{"compound": "tetragonal Hf₄IrNi", "space_group": "No. 97", "system": "(332) surface plane", "method": "DFT-r2SCAN", "surface formation energy [J/m^2]": 2.04}
{"compound": "hexagonal ClHOZn", "space_group": "No. 186", "system": "(21-30) surface plane", "method": "r2SCAN+rVV10", "surface formation energy [J/m^2]": 0.41}
{"compound": "chalcopyrite MgSnAs2", "space_group": "I-42d", "system": "(001) surface", "method": "DFT-r2SCAN", "surface formation energy [J/m^2]": 0.75}
{"compound": "rhombohedral AlCr₃Mn₂Se₈", "space_group": "No. 166", "system": "(10-11) surface plane", "method": "DFT-r2SCAN", "surface formation energy [J/m^2]": 0.75}
{"compound": "orthorhombic ILaSe", "space_group": "No. 59", "system": "(001) surface plane", "method": "DFT-r2SCAN", "surface formation energy [J/m^2]": 0.02}
{"compound": "MnFe5", "space_group": "Amm2", "system": "(100) surface", "method": "DFT-r2SCAN", "surface formation energy [J/m^2]": 2.09}
{"compound": "tetragonal Be₂CuGaSe₄", "space_group": "No. 121", "system": "(101) surface plane", "method": "r2SCAN+rVV10", "surface formation energy [J/m^2]": 0.74}
{"compound": "tetragonal Hf₂Pd", "space_group": "No. 140", "system": "(001) surface plane", "method": "DFT-r2SCAN", "surface formation energy [J/m^2]": 1.94}